Computed values

When W3Mo2 (space group Fmmm) (-3.6% biaxial strain in the (100) plane, other dimensions held) is calculated with LDA, the density of states within about 0.2 eV of the Fermi level is 0.509 states/eV per atom.
We ran PBEsol on Au2Si (space group P63/mmc) and found that its volume is 16.7 Å³ per atom.
In experiments on SnGa4Se7 (Pc), the band gap is 2.55 eV (monoclinic, single crystal). When SnGa4Se7 (space group Pc) is calculated with PBEsol, the theoretical smallest direct gap is 1.712 eV.
When Zn3Cd2Mg2Se7 (space group R3m) is calculated with RPBE, the volume is 27.3 Å³ per atom.
We ran PET-OMAD-S (machine-learned potential) on Al2Ga3PSb4 (space group Imm2) and found that its volume is 26.8 Å³ per atom.
We ran GW (G₀W₀@PBE) on InSc5N6 (space group P4/mmm) and found that its theoretical band gap is 1.08 eV.
When Al5NP3As (space group Cm) is calculated with PBE, the mean electron mass is 0.20 electron masses.
As measured, LiNO3 (R-3c) has a refractive index of 1.735 (at 589 nm, in the basal plane). When LiNO3 (space group R-3c) is calculated with PBEsol, the lowest optical phonon at the zone centre (negative if imaginary) is 132.5 cm⁻¹, the mean electronic relative permittivity is 2.714, the long-wavelength refractive index (mean over directions) is 1.647 and the birefringence (extraordinary less ordinary index) is -0.283.
We ran PET-OMat-S (machine-learned potential) on Co6WTa (space group P-6m2) ((11-20) plane strained biaxially by +0.75%) and found that its volume is 11.9 Å³ per atom.
We ran PBE+U on V2MnBe2O6 (space group Pnnm) and found that its energy of formation is -2.59 eV per atom.
We ran PBE+D3(BJ) on AlGaSe2Te (space group R3m) and found that its density is 5.578 g/cm³, its mean distance to the nearest neighbour is 2.621 Å, its lattice constant a is 3.736 Å, its lattice constant c is 28.25 Å and its mean distance from the Al site to its 6 nearest neighbours is 2.611 Å.
We ran SevenNet-l3i5 (machine-learned potential) on NiCo3Si4 (space group R3) and found that its volume is 11.0 Å³ per atom.